With ωB97X-D3(BJ), we obtain for gaseous Fe(CO)4(N2)⁻ (doublet, in loosely held pieces, anion of: tetracarbonyl(dinitrogen)iron) a Hirshfeld charge on the Fe atom of -0.16 e and a Hirshfeld spin population on the Fe atom of 0.82.